Formula, System, Method, Remark, Ti-O bond length (min) [Å], max. Ti-O bond distance [Å], r(Ti_surf–C_ads) [Å]
bare TiO2 anatase (101) surface, "surface Ti atom (bonded to 5 O, and to C of the adsorbate; 0.7 Å below the adsorbate-free surface's top heavy atom; one of 2 alike) beside intact adsorbed MgCp2, surface coverage 0.86 nm⁻²", r2SCAN+rVV10, "partly dissociated, with a bond stretched by over 18%", 1.84, 2.08, 2.49